{"formula": "Gd-substituted GaN in the zinc blende structure, with a Gd cation site fraction of 33.3%", "case": "no applied stress, one SQS realization with cell contents Ga32Gd16N48", "xc": "r2SCAN", "remark": "not checked against measurements", "lattice constant a [Å]": 4.769}
{"formula": "layered hexagonal (held flat) AlN with Ca on 8.33% of the cation sites and Ta on 4.17% of the cation sites", "case": "stress-free, one quasi-random Al42Ca4Ta2N48 cell", "xc": "r²SCAN+rVV10", "remark": "not checked against measurements", "lattice constant a [Å]": 3.362, "lattice constant c [Å]": 4.229}
{"formula": "zinc blende Al0.75Sc0.25N with Be on 4.17% of the cation sites and O on 4.17% of the anion sites", "case": "stress-free, one quasi-random Al34Sc12Be2N46O2 cell", "xc": "PBEsol", "remark": "not checked against measurements", "lattice constant a [Å]": 4.481}
{"formula": "wurtzite AlN co-doped with Ca (8.33% of cation sites) and Zr (8.33% of cation sites)", "case": "(0001) film, -1% biaxial strain, one Al40Ca4Zr4N48 SQS", "xc": "LDA", "remark": "not checked against measurements", "lattice constant a [Å]": 3.157, "lattice constant c [Å]": 5.047}
{"formula": "wurtzite Al0.75Sc0.25N with Hf on 12.5% of the cation sites and compensating vacancies on 4.17% of the cation sites", "case": "stress-free, one quasi-random Al28Sc12Hf6N48 cell", "xc": "r2SCAN", "remark": "not checked against measurements", "lattice constant a [Å]": 3.333, "lattice constant c [Å]": 4.855}
{"formula": "polar o-HfO2 with 6.25% of the cations replaced by Ca and 3.12% of the O sites left vacant as compensation", "case": "(001) film, +2% biaxial strain, one Hf30Ca2O62 SQS", "xc": "r2SCAN", "remark": "not checked against measurements", "lattice constant a [Å]": 5.362, "lattice constant b [Å]": 5.135, "lattice constant c [Å]": 5.044}
{"formula": "polar o-HfO2 with 6.25% of the cations replaced by La and 1.56% of the O sites left vacant as compensation", "case": "no applied stress, one SQS realization with cell contents Hf30La2O63", "xc": "PBEsol", "remark": "not checked against measurements", "lattice constant a [Å]": 5.259, "lattice constant b [Å]": 5.044, "lattice constant c [Å]": 5.088}
{"formula": "Ruddlesden-Popper Ca2TiO4", "case": "(001) film at -2% biaxial strain, space group Pbca, the ideal Ruddlesden-Popper cell's axes a ≤ b", "xc": "r²SCAN+rVV10", "remark": "not checked against measurements", "lattice constant a [Å]": 3.726, "lattice constant b [Å]": 3.726, "lattice constant c [Å]": 12.189, "volume per formula unit [Å³]": 84.61, "mean bond angle at the anions that join octahedra [degrees]": 154.6}
{"formula": "rocksalt-structured Al0.67Sc0.33N with substitutional Gd at a cation fraction of 4.17%", "case": "no applied stress, one SQS realization with cell contents Al30Sc16Gd2N48", "xc": "r2SCAN", "remark": "not checked against measurements", "lattice constant a [Å]": 4.271}
{"formula": "rock salt SnAs", "lab value": "a = 5.727 Å (NaCl type)", "xc": "r2SCAN", "lattice constant a [Å]": 5.750}
{"formula": "polar o-HfO2 with 6.25% of the cations replaced by Y and 1.56% of the O sites left vacant as compensation", "case": "(111) film, 0% biaxial strain, one Hf30Y2O63 SQS", "xc": "r2SCAN", "remark": "not checked against measurements", "lattice constant a [Å]": 5.256, "lattice constant b [Å]": 5.048, "lattice constant c [Å]": 5.095}
{"formula": "polar orthorhombic (Pca2_1) Hf0.5Zr0.5O2, La on 12.5% of cation sites, Ce on 6.25% of cation sites, compensating O vacancies on 3.12% of O sites", "case": "no applied stress, one SQS realization with cell contents Hf13Zr13La4Ce2O62", "xc": "PBEsol", "remark": "not checked against measurements; the polar phase is strongly distorted", "lattice constant a [Å]": 5.263, "lattice constant b [Å]": 5.160, "lattice constant c [Å]": 5.163}
{"formula": "polar o-Hf0.5Zr0.5O2 with 12.5% of the cations replaced by Y and 3.12% of the O sites left vacant as compensation", "case": "(001) film, 0% biaxial strain, one Hf14Zr14Y4O62 SQS", "xc": "LDA", "remark": "not checked against measurements", "lattice constant a [Å]": 5.195, "lattice constant b [Å]": 5.036, "lattice constant c [Å]": 5.078}
{"formula": "polar orthorhombic (Pca2_1) ZrO2, Gd on 3.12% of cation sites, Ga on 3.12% of cation sites, compensating O vacancies on 1.56% of O sites", "case": "no applied stress, one SQS realization with cell contents Zr30GdGaO63", "xc": "r2SCAN", "remark": "not checked against measurements", "lattice constant a [Å]": 5.281, "lattice constant b [Å]": 5.082, "lattice constant c [Å]": 5.112}
{"formula": "B3 (zinc blende) GaN containing 18.8 at.% substitutional Be (cation-site basis) and 6.25% compensating V_N (N-site basis)", "case": "no applied stress, one SQS realization with cell contents Ga39Be9N45", "xc": "r2SCAN", "remark": "not checked against measurements", "lattice constant a [Å]": 4.439}
{"formula": "rocksalt-structured ZnO with substitutional Cd at a cation fraction of 16.7%", "case": "no applied stress, one SQS realization with cell contents Zn40Cd8O48", "xc": "LDA", "remark": "not checked against measurements", "lattice constant a [Å]": 4.293}
{"formula": "rocksalt-structured GaN with substitutional Sc at a cation fraction of 16.7%", "case": "no applied stress, one SQS realization with cell contents Ga40Sc8N48", "xc": "PBEsol", "lattice constant a [Å]": 4.269}
{"formula": "wurtzite-structure GaN with 18.8% cation-site occupancy by titanium and 6.25% charge-compensating metal-site vacancies", "case": "no applied stress, one SQS realization with cell contents Ga36Ti9N48", "xc": "HSE06", "remark": "not checked against measurements", "lattice constant a [Å]": 3.218, "lattice constant c [Å]": 5.151}
{"formula": "hexagonal layered GaN with the atomic layers fixed flat", "case": "σ = 0", "xc": "r2SCAN", "lattice constant a [Å]": 3.300, "lattice constant c [Å]": 4.757}
{"formula": "GaN, layered hexagonal, buckling suppressed by constraint, Sc dopant on 25% of cation sites", "case": "-1% biaxial strain relative to the wurtzite phase's (0001) plane, one Ga36Sc12N48 SQS cell", "xc": "r²SCAN+rVV10", "remark": "not checked against measurements", "lattice constant a [Å]": 3.234, "lattice constant c [Å]": 4.993}
{"formula": "rutile-structured TiO2 with Ti-site Hf substitution (1 in 16 f.u.)", "case": "stress-free, space group Fmmm, the ideal rutile cell's axes a ≤ b", "xc": "LDA", "remark": "not checked against measurements", "lattice constant a [Å]": 4.566, "lattice constant b [Å]": 4.566, "lattice constant c [Å]": 2.938, "volume per formula unit [Å³]": 30.63, "largest deviation of a cell angle from 90° [degrees]": 0.1}
{"formula": "perovskite BaTiO3 with 6 Ba replaced by Ca in a supercell of 8 formula units", "case": "unstressed P42mc structure, one quasi-random configuration, a ≤ b ≤ c in pseudocubic notation", "xc": "r²SCAN+rVV10", "remark": "not checked against measurements", "lattice constant a [Å]": 3.855, "lattice constant b [Å]": 3.855, "lattice constant c [Å]": 3.908, "volume per formula unit [Å³]": 58.08}
{"formula": "Ga-substituted Al0.83Sc0.17N in the zinc blende structure, with a Ga cation site fraction of 50%", "case": "no applied stress, one SQS realization with cell contents Ga24Al16Sc8N48", "xc": "r2SCAN", "lattice constant a [Å]": 4.518}
{"formula": "B3 (zinc blende) AlN containing 6.25 at.% substitutional Be (cation-site basis) and 2.08% compensating V_N (N-site basis)", "case": "no applied stress, one SQS realization with cell contents Al45Be3N47", "xc": "r2SCAN", "remark": "not checked against measurements", "lattice constant a [Å]": 4.359}